DFT results

## amorphous SiO2 with one OH group to six Si (modelled as Si36O75H6), one CO2 molecule, at one cell's bottleneck, in a ring of 10 Si and 10 O atoms, centred 1.91 Å from the nearest atom of the undisturbed glass, closest contact O to H 2.18 Å
r²SCAN on r²SCAN+rVV10 geometries results
remark: not checked against measurements; the glass is a bond-switching model
percolation barrier for permeation through the glass, measured from the free gas: 1.26 eV
E_a for diffusion (highest transition state on the easiest route through the glass vs. the most stable site): 1.32 eV

## alpha-Al2O3 [R-3c], Ru on Al's site, in its lowest form at each charge
DD-r²SCAN results
remark: not checked against measurements
min eig(P_ij), elastic dipole tensor, q = -1, E_F − E_VBM = 0 (positive for expansion): 8.3 eV
middle of the three eigenvalues of the elastic dipole P, charge state q = -1, Fermi level pinned at the VBM, P > 0 for expansion: 17.1 eV
largest principal value of the elastic dipole tensor in charge state -1 with the Fermi level at the VBM (positive for lattice expansion): 17.1 eV

## one additional Li atom in an amorphous SiO2 network carrying one OH group per six Si atoms, q = +1, mean over supercells
DFT-r2SCAN results
remark: the glass is a bond-switching model
QTAIM charge of Li at the transition state of migration: 0.93 e
total magnetisation at the diffusion saddle point: 0 Bohr magnetons
minimum Li–neighbour separation at the saddle point of the migration path: 1.92 Å
strain energy of the amorphous host at the migration saddle point: 0.77 eV

## the gas-phase addition MoOCl3 + H2 → MoH(OH)Cl3
ωB97M-V//ωB97X-D3(BJ) results
Eckart tunneling correction factor for the highest transition state at 100 °C: 6.4
Eckart tunneling correction factor for the highest transition state at 200 °C: 2.7
Eckart tunneling correction factor for the highest transition state at 300 °C: 1.9
Eckart tunneling correction factor for the highest transition state at 400 °C: 1.6

## Ru(CO)* on O-precovered Ru(0001), 11.8 O nm⁻², slab cell with a surface area of 1.02 nm²
r²SCAN+rVV10//rev-vdW-DF2 results
remark: the same calculation in rev-vdW-DF2 missed its lab check on clean surfaces
formation energy ΔE_f with respect to solid ruthenium and gaseous CH4, H2O and H2: 3.18 eV
coverage-induced change in adsorption energy from the clean surface (positive if weaker): 0.75 eV

## *CH3CH(CH3)NCCH3 → *CH3C(CH3)NCCH3 + *H on CoSi2(111) (Si-terminated)
r²SCAN+rVV10//rev-vdW-DF2 results
remark: the same calculation in rev-vdW-DF2 missed its lab check
E_TS − E_IS, with the adsorbed reactant as initial state: 1.40 eV

## EI fragmentation SeO(OH) + e⁻ → [OH]⁺ + SeO + 2e⁻ (gas phase)
ωB97M-V//ωB97X-D3(BJ) results
remark: not checked against measurements
thermodynamic threshold energy at 0 K: 15.55 eV

## hydroxylated monoclinic ZrO2 (-111) surface with a bridging OH density of 4.5 nm⁻², tricarbonyl(trimethylenemethane)ruthenium adsorbed on a full inhibitor layer of acetic acid (bound by AcOH + OH* → C2H3O2* + H2O; 4.5 per nm²), less one molecule per cell,, in-plane cell area 1.33 nm²
transition-state theory on ωB97M-V//r²SCAN+rVV10 results
remark: not checked against measurements; with estimated vibrations
Arrhenius E_a for molecular desorption at 250 °C: 0.89 eV
log10(k_des/s⁻¹) for molecular desorption at 150 °C: 6.9
log10(k_des/s⁻¹) for molecular desorption at 250 °C: 9.0
log10(k_des/s⁻¹) for molecular desorption at 350 °C: 10.3